Task: estimate the r²SCAN result for the Cu3AsSe2S2(101) surface [C2] (remark: on (101), next to Cu and Se).
Answer: r2SCAN E_act for surface dissociation of H2 (gas-phase initial state) 0.99 eV and r2SCAN transition-state energy for H2 dissociation 0.99 eV

Task: estimate the r²SCAN result for Zr2TeO6 [P21/c].
Answer: calculated minimum direct band gap 3.76 eV

Q: What does r²SCAN give for Ti4Ta4C7 [R3m] (no spin)?
A: The theoretical density is 9.82 g/cc, the atomisation energy per atom is 7.80 eV/atom and the density of states at the Fermi level is 0.259 per eV per atom.

Q: What does HSE give for AgZn14Hf13O42 [P1] (remark: the magnetic order is undecided)?
A: The total magnetic moment per atom is 0.01 Bohr magnetons per atom.

Task: estimate the r2SCAN+rVV10 result for the Ag2CdSnSe4(110) surface [I-4] (remark: perhaps lowered by a distortion).
Answer: E_surf 0.56 J/m2

Q: What does r²SCAN give for Bi2Zr5O13 [P-1]?
A: The elongation of the crystal's equilibrium form is 1.09, the Wulff shape flatness is 1.3, the fraction of the Wulff shape covered by the predominant {hkl} family is 19 %, the weighted surface energy of the Wulff shape is 0.90 J/m2, the formation energy of a 5-nanometer particle is -2.973 eV/atom and the particle sphericity from the Wulff construction is 0.88.

Q: What does r²SCAN give for the Sc2HfO5(10-1) surface [C2/c]?
A: The E_surf is 1.30 J/m2.

Task: estimate the r2SCAN+rVV10 result for CuInSiS4 [I-4].
Answer: shear modulus G 24 GPa and modulus of elasticity in tension 61 GPa